1. cubic perovskite rubidium lead trichloride (Pm-3m, no. 221): HSE06 calculated smallest direct gap 2.65 eV, calculated SOC-corrected band gap 1.33 eV, calculated SOC-corrected minimum direct gap 1.33 eV